Formula, Case, Functional, Remark, Result
5-layer stack of MoS2 in AbA CaC BcB AbA BaB stacking, "stacking sequence read from the bottom up, capital letters denote anions", HSE06 on r2SCAN+rVV10 geometries, not checked against measurements, valence band maximum relative to the vacuum above (at Γ) -5.683 eV; share of the valence band maximum on layer 1 from the bottom 15 %; share of the valence band maximum on layer 2 from the bottom 43 %; share of the valence band maximum on layer 3 from the bottom 32 %; share of the valence band maximum on layer 4 from the bottom 10 %; share of the valence band maximum on layer 5 from the bottom 1 %
180°-twisted HfSe2 bilayer with AbC AcB stacking, "anion sites in capitals, lowest plane first, at a biaxial strain of -4%", rev-vdW-DF2 with spin-orbit coupling, "not checked against measurements; rough, as the gap is nearly or fully closed", valence band maximum relative to the vacuum above (at Γ) -4.966 eV; share of the valence band maximum on layer 1 from the bottom 49 %; share of the valence band maximum on layer 2 from the bottom 51 %; conduction band minimum relative to the vacuum above (at M) -5.292 eV; share of the conduction band minimum on layer 1 from the bottom 22 %; share of the conduction band minimum on layer 2 from the bottom 78 %
parallel bilayer of Bi2Se3 on InSe in AbbA BcAbC stacking, "sites labeled bottom to top, uppercase for anions and lowercase for cations, strained to the same lattice parameter", optB86b-vdW, not checked against measurements, valence band maximum relative to the vacuum above -5.774 eV; conduction band minimum relative to the vacuum above -5.021 eV
monolayer SnSe (SnS type), "under +2% biaxial strain, relaxed from a polar initial structure", PBEsol, not checked against measurements, valence band maximum relative to the vacuum above -4.448 eV; conduction band minimum relative to the vacuum above -3.615 eV
R-type WS2/MoS2 heterobilayer (WS2 on top) with AbA BcB stacking, "sites labeled bottom to top, uppercase for anions and lowercase for cations, strained to the same lattice parameter", HSE06 on r2SCAN+rVV10 geometries, not checked against measurements, valence band maximum relative to the vacuum above (at Γ) -5.838 eV; share of the valence band maximum on layer 1 from the bottom 35 %; share of the valence band maximum on layer 2 from the bottom 65 %; conduction band minimum relative to the vacuum above (at K) -4.246 eV; share of the conduction band minimum on layer 1 from the bottom 100 %; share of the conduction band minimum on layer 2 from the bottom 0.00 %
6-layer stack of InSe in AbbA BccB AbbA BccB AbbA BccB stacking, "stacking sequence read from the bottom up, capital letters denote anions", rev-vdW-DF2 with spin-orbit coupling, not checked against measurements, valence band maximum relative to the vacuum above (at 0.12 of the way from Γ to K) -5.533 eV; share of the valence band maximum on layer 1 from the bottom 8 %; share of the valence band maximum on layer 2 from the bottom 17 %; share of the valence band maximum on layer 3 from the bottom 25 %; share of the valence band maximum on layer 4 from the bottom 24 %; share of the valence band maximum on layer 5 from the bottom 18 %
monolayer SnTe (SnS type), "under -4% biaxial strain, relaxed from a polar initial structure", LDA, not checked against measurements; it has no polar well, valence band maximum relative to the vacuum above -3.546 eV; conduction band minimum relative to the vacuum above -3.287 eV
6-layer stack of BN in Ab Bc Ca Ab Bc Ca stacking, "stacking sequence read from the bottom up, capital letters denote anions", HSE06 on r2SCAN+rVV10 geometries, not checked against measurements, valence band maximum relative to the vacuum above (at K) -6.043 eV; share of the valence band maximum on layer 1 from the bottom 100 %; share of the valence band maximum on layer 2 from the bottom 0.00 %; share of the valence band maximum on layer 3 from the bottom 0.00 %; share of the valence band maximum on layer 4 from the bottom 0.00 %; share of the valence band maximum on layer 5 from the bottom 0.00 %
2D heterojunction of monolayer GaSe and polar α-In2Se3-structured monolayer Ga2Se3, "1×1 top layer, 1×1 polar bottom layer strained to fit, its intrinsic dipole pointing to GaSe above its fourfold side", rev-vdW-DF2, not checked against measurements, valence band maximum relative to the vacuum above -5.025 eV; conduction band minimum relative to the vacuum above -4.303 eV
AbA CaC AcA CbC stacking polytype of 4-layer WSe2, "stacking sequence read from the bottom up, capital letters denote anions", rev-vdW-DF2 with spin-orbit coupling, not checked against measurements, valence band maximum relative to the vacuum above (at K) -5.085 eV; share of the valence band maximum on layer 1 from the bottom 49 %; share of the valence band maximum on layer 2 from the bottom 1 %; share of the valence band maximum on layer 3 from the bottom 1 %; share of the valence band maximum on layer 4 from the bottom 49 %; conduction band minimum relative to the vacuum above (at 0.56 of the way from Γ to K) -4.104 eV
3-layer stack of GaS in AbbA CaaC AbbA stacking, "stacking sequence read from the bottom up, capital letters denote anions", optB86b-vdW, not checked against measurements, valence band maximum relative to the vacuum above -5.975 eV; conduction band minimum relative to the vacuum above -4.079 eV
an antiparallel bilayer of SnS2 in AbC AcB stacking, "at -4% biaxial strain, sites lettered from the bottom, anions in capitals", optB86b-vdW, not checked against measurements, valence band maximum relative to the vacuum above -6.487 eV; conduction band minimum relative to the vacuum above -5.270 eV
4-layer MoSe2 with AbA BcB CaC BcB stacking, "stacking sequence read from the bottom up, capital letters denote anions", r2SCAN+rVV10, not checked against measurements, valence band maximum relative to the vacuum above (at Γ) -5.224 eV; share of the valence band maximum on layer 1 from the bottom 5 %; share of the valence band maximum on layer 2 from the bottom 34 %; share of the valence band maximum on layer 3 from the bottom 48 %; share of the valence band maximum on layer 4 from the bottom 12 %; conduction band minimum relative to the vacuum above (at 0.56 of the way from Γ to K) -4.098 eV
an antiparallel bilayer of CdI2-type ZnCl2 on H-MoTe2 in AbA BaC stacking, "sites lettered from the bottom, anions in capitals, strained to a common lattice", rev-vdW-DF2 with spin-orbit coupling, not checked against measurements, valence band maximum relative to the vacuum above (at K) -4.850 eV; share of the valence band maximum on layer 1 from the bottom 100 %; share of the valence band maximum on layer 2 from the bottom 0.00 %; conduction band minimum relative to the vacuum above (at K) -3.857 eV; share of the conduction band minimum on layer 1 from the bottom 100 %; share of the conduction band minimum on layer 2 from the bottom 0.00 %
monolayer WS2 on a polar monolayer of CuGaP2Se6, "2×2 on 1×1 cells, the polar layer strained to fit, the polar layer's dipole away from WS2, which lies on its side without the Cu", rev-vdW-DF2 with spin-orbit coupling, not checked against measurements, valence band maximum relative to the vacuum above (at K in the supercell's folded zone) -5.736 eV; share of the valence band maximum on layer 1 from the bottom 0.00 %; share of the valence band maximum on layer 2 from the bottom 100 %; conduction band minimum relative to the vacuum above (at Γ in the supercell's folded zone) -5.007 eV; share of the conduction band minimum on layer 1 from the bottom 95 %; share of the conduction band minimum on layer 2 from the bottom 5 %
nanosheet of WS2 with 5 layers arranged as AbA BcB AbA BaB AcA, "stacking sequence read from the bottom up, capital letters denote anions", r2SCAN+rVV10, not checked against measurements, valence band maximum relative to the vacuum above (at Γ) -5.359 eV; share of the valence band maximum on layer 1 from the bottom 8 %; share of the valence band maximum on layer 2 from the bottom 34 %; share of the valence band maximum on layer 3 from the bottom 34 %; share of the valence band maximum on layer 4 from the bottom 20 %; share of the valence band maximum on layer 5 from the bottom 5 %
CuInP2S6-type monolayer of CuInP2Se6, "relaxed from a polar start, dipole pointing up", LDA, not checked against measurements, valence band maximum relative to the vacuum above -5.522 eV; conduction band minimum relative to the vacuum above -4.549 eV
monolayer NbOCl2 (NbOI2 type), "at +2% strain along the halogen-bridged axis with the other axis held, relaxed from a polar start", PBEsol, not checked against measurements, valence band maximum relative to the vacuum above -5.918 eV; conduction band minimum relative to the vacuum above -5.173 eV
a 3-layer stack of GaSe in AbbA CaaC AbbA stacking, "sites lettered from the bottom, anions in capitals", optB86b-vdW, not checked against measurements, valence band maximum relative to the vacuum above -5.492 eV; conduction band minimum relative to the vacuum above -4.253 eV
2D heterojunction of monolayer MoSe2 and polar α-In2Se3-structured monolayer Ga2Se3, "√3×√3 polar layer rotated 30° and strained to the 2×2 MoSe2 lattice, octahedrally coordinated side toward the overlayer, polarization away from it", r2SCAN+rVV10, not checked against measurements, valence band maximum relative to the vacuum above (at K in the supercell's folded zone) -5.585 eV; share of the valence band maximum on layer 1 from the bottom 0.00 %; share of the valence band maximum on layer 2 from the bottom 100 %; conduction band minimum relative to the vacuum above (at Γ in the supercell's folded zone) -4.959 eV; share of the conduction band minimum on layer 1 from the bottom 94 %; share of the conduction band minimum on layer 2 from the bottom 6 %
"stack of α-In2Se3-type Ga2Se3 (fourfold side down), α-In2Se3-type Ga2Se3 (fourfold side up) and α-In2Se3-type Ga2Se3 (fourfold side up) (bottom to top) in AbBcA BaCcB CbAaC stacking", "stacking sequence read from the bottom up, capital letters denote anions", LDA, "not checked against measurements; rough, as the gap is nearly or fully closed", valence band maximum relative to the vacuum above -4.024 eV; conduction band minimum relative to the vacuum above -3.964 eV
an antiparallel bilayer of HfS2 in AbC AcB stacking, "under a vertical pressure of 4 GPa, sites lettered from the bottom, anions in capitals", rev-vdW-DF2 with spin-orbit coupling, not checked against measurements, valence band maximum relative to the vacuum above (at Γ) -6.382 eV; share of the valence band maximum on layer 1 from the bottom 58 %; share of the valence band maximum on layer 2 from the bottom 42 %; conduction band minimum relative to the vacuum above (at M) -5.344 eV; share of the conduction band minimum on layer 1 from the bottom 40 %; share of the conduction band minimum on layer 2 from the bottom 60 %
AbA-BaB-stacked antiparallel bilayer with MoSe2 on top of WSe2, "sites labeled bottom to top, uppercase for anions and lowercase for cations, strained to the same lattice parameter", LDA, not checked against measurements, valence band maximum relative to the vacuum above -5.294 eV; conduction band minimum relative to the vacuum above -4.137 eV
monolayer HfS2 on a polar monolayer of CuInP2S6, "√3×√3 on 1×1 cells, rotated by 30°, the polar layer strained to fit, the polar layer's dipole towards HfS2, which lies on its side with the Cu", rev-vdW-DF2, not checked against measurements, valence band maximum relative to the vacuum above -6.152 eV; conduction band minimum relative to the vacuum above -5.350 eV
monolayer ZrSe2 on a polar monolayer of α-In2Se3-type In2S3, "1×1 on 1×1 cells, the polar layer strained to fit, the polar layer's dipole away from ZrSe2, which lies on its sixfold side", r2SCAN+rVV10, not checked against measurements, valence band maximum relative to the vacuum above (at Γ) -6.007 eV; share of the valence band maximum on layer 1 from the bottom 0.00 %; share of the valence band maximum on layer 2 from the bottom 100 %; conduction band minimum relative to the vacuum above (at Γ) -5.537 eV; share of the conduction band minimum on layer 1 from the bottom 96 %; share of the conduction band minimum on layer 2 from the bottom 4 %
two-layer vdW heterostructure stacked AbA CbC with WSe2 beneath MoSSe (Se-Mo-S from the bottom), "sites labeled bottom to top, uppercase for anions and lowercase for cations, strained to the same lattice parameter", HSE06 on r2SCAN+rVV10 geometries, not checked against measurements, valence band maximum relative to the vacuum above (at K) -6.232 eV; share of the valence band maximum on layer 1 from the bottom 100 %; share of the valence band maximum on layer 2 from the bottom 0.00 %; conduction band minimum relative to the vacuum above (at K) -4.590 eV; share of the conduction band minimum on layer 1 from the bottom 0.00 %; share of the conduction band minimum on layer 2 from the bottom 100 %
an antiparallel bilayer of HfSe2 on ZrSe2 in AbC AcB stacking, "sites lettered from the bottom, anions in capitals, strained to a common lattice", r2SCAN+rVV10, not checked against measurements, valence band maximum relative to the vacuum above (at Γ) -5.855 eV; share of the valence band maximum on layer 1 from the bottom 88 %; share of the valence band maximum on layer 2 from the bottom 12 %; conduction band minimum relative to the vacuum above (at M) -5.100 eV; share of the conduction band minimum on layer 1 from the bottom 100 %; share of the conduction band minimum on layer 2 from the bottom 0.00 %
a bilayer of MoSSe (Se-Mo-S from the bottom) on MoSe2 in AbA BcB stacking, "sites lettered from the bottom, anions in capitals, strained to a common lattice", rev-vdW-DF2 with spin-orbit coupling, not checked against measurements, valence band maximum relative to the vacuum above (at Γ) -6.054 eV; share of the valence band maximum on layer 1 from the bottom 23 %; share of the valence band maximum on layer 2 from the bottom 77 %; conduction band minimum relative to the vacuum above (at 0.55 of the way from Γ to K) -4.906 eV; share of the conduction band minimum on layer 1 from the bottom 71 %; share of the conduction band minimum on layer 2 from the bottom 29 %
180°-twisted ZrSe2 bilayer with AbC AcB stacking, "anion sites in capitals, lowest plane first, at a biaxial strain of +2%", r2SCAN+rVV10, not checked against measurements, valence band maximum relative to the vacuum above (at Γ) -6.109 eV; share of the valence band maximum on layer 1 from the bottom 71 %; share of the valence band maximum on layer 2 from the bottom 29 %; conduction band minimum relative to the vacuum above (at M) -5.103 eV; share of the conduction band minimum on layer 1 from the bottom 6 %; share of the conduction band minimum on layer 2 from the bottom 94 %
bilayer of WSSe (S-W-Se from the bottom) on MoSSe (Se-Mo-S from the bottom) in AbA BcB stacking, "sites labeled bottom to top, uppercase for anions and lowercase for cations, strained to the same lattice parameter", rev-vdW-DF2 with spin-orbit coupling, not checked against measurements, valence band maximum relative to the vacuum above (at Γ) -4.801 eV; share of the valence band maximum on layer 1 from the bottom 42 %; share of the valence band maximum on layer 2 from the bottom 58 %; conduction band minimum relative to the vacuum above (at K) -3.923 eV; share of the conduction band minimum on layer 1 from the bottom 100 %; share of the conduction band minimum on layer 2 from the bottom 0.00 %
bilayer of H-MoSTe (Te-Mo-S from the bottom) on WSe2 in AbA BcB stacking, "sites labeled bottom to top, uppercase for anions and lowercase for cations, strained to the same lattice parameter", r2SCAN+rVV10, not checked against measurements, valence band maximum relative to the vacuum above (at Γ) -6.131 eV; share of the valence band maximum on layer 1 from the bottom 2 %; share of the valence band maximum on layer 2 from the bottom 98 %; conduction band minimum relative to the vacuum above (at K) -5.256 eV; share of the conduction band minimum on layer 1 from the bottom 100 %; share of the conduction band minimum on layer 2 from the bottom 0.00 %
a 4-layer stack of H-MoTe2 in AbA BcB CbC BaB stacking, "sites lettered from the bottom, anions in capitals", HSE06 on r2SCAN+rVV10 geometries, not checked against measurements, valence band maximum relative to the vacuum above (at Γ) -5.192 eV; share of the valence band maximum on layer 1 from the bottom 5 %; share of the valence band maximum on layer 2 from the bottom 35 %; share of the valence band maximum on layer 3 from the bottom 47 %; share of the valence band maximum on layer 4 from the bottom 13 %; conduction band minimum relative to the vacuum above (at 0.60 of the way from Γ to K) -3.858 eV